Computed values

r2SCAN+rVV10 gives rutile TiO2 with 1 Er for Ti and 1 Ta for Ti in 16 formula units (lowest arrangement found, stress-free, space group Cm) (remark: not checked against measurements; the rutile cell can't hold a distortion that may lower it) an effective coordination number of Er of 6, a largest displacement of Er from its ideal site of 0.11 Å, a mean bond length of Ta of 1.979 Å, a shortest bond of Ta of 1.944 Å, an effective coordination number of Ta of 6 and a largest displacement of Ta from its ideal site of 0.02 Å.